DFT results

r2SCAN run on Ga2Au2Sn (P3m1) finished: enthalpy of formation = 0.0 eV/atom
rev-vdW-DF2 run on Au7Ag2In2 (C2/m) (remark: doubtful: it includes the strain energy of another functional's geometry) finished: enthalpy of formation = -0.1 eV/atom
LDA run on Ga3AlSb4 (Cm) finished: enthalpy of formation = -0.1 eV/atom
TM run on Ti2IrRhCo2Al2 (P-4m2) (remark: doubtful: it includes the strain energy of another functional's geometry) finished: enthalpy of formation = -0.8 eV/atom
PBEsol run on SrPbCl6 (R-3) finished: enthalpy of formation = -1.3 eV/atom
HSE06 run on Mg5Ag6Ga (Immm) finished: enthalpy of formation = -0.2 eV/atom
PBEsol run on SnSi5 (R32) finished: enthalpy of formation = 0.1 eV/atom
HSE06 run on Ge3N (Cmmm) (remark: doubtful: it includes the strain energy of another functional's geometry) finished: enthalpy of formation = 0.5 eV/atom